Calculated properties

low-density a-InGaZnO4 (ρ = 5.53 g/cm³), Zn atom (bonded to 4 O; to 5 O without the defect; 2.33 Å from the defect) at an O vacancy holding two H (charge +2; as one H on metal and a hydroxyl; the missing O was bonded to 2 In and 2 Zn; nearest metals In at 1.9 Å, In at 2.1 Å, Zn at 2.4 Å, Zn at 3.1 Å and Ga at 3.6 Å) / r²SCAN (remark: such values missed their lab check; a learned potential made the glass) / ⁶⁷Zn quadrupole coupling C_Q (eQV_zz/h) -21.1 MHz / quadrupolar asymmetry parameter η_Q 0.14